DFT results

Compound & Symmetry & System & Functional & Result \\
\hline
Ta$_{8}$In & I4/mmm & on the lattice of Ta8Al & HSE06 & near-Fermi-level density of states (DOS, window half-width ≈ 0.2 eV) 0.762 states/eV per atom \\
Ag$_{2}$Si & R-3m & - & PBEsol & near-Fermi-level density of states (DOS, window half-width ≈ 0.2 eV) 0.237 states/eV per atom; VRH shear modulus G 32.26 GPa; modulus of elasticity (Hill average) 88.07 GPa; elastic tensor component C$_{11}$ 162.0 GPa; elastic tensor component C$_{12}$ 95.28 GPa; elastic tensor component C$_{13}$ 72.00 GPa \\
BaSr$_{3}$Pd & I4mm & - & HSE06 & near-Fermi-level density of states (DOS, window half-width ≈ 0.2 eV) 0.611 states/eV per atom \\
Hf$_{4}$Si$_{3}$Ge & Pmm2 & - & HSE06 & near-Fermi-level density of states (DOS, window half-width ≈ 0.2 eV) 0.257 states/eV per atom \\